crystal & case & theory & remark & core-level Mo 3d5/2 binding energy (from the Fermi level, calibrated to one measured line) [eV] & core-level Mo 3d5/2 binding-energy shift (relative to the substrate's own line) [eV] \\
\hline
adsorbate-free Mo (110) facet & surface Mo atom (bonded to 10 Mo, and to S of the adsorbate; level with the adsorbate-free surface's top heavy atom; one of 2 alike) beside reacted SO2 (split into 2 × O (on Mo) and S (on Mo)), coverage 0.89 per nm² & RPBE ΔSCF on r2SCAN+rVV10 geometries & other products may be lower & 227.80 & -0.10 \\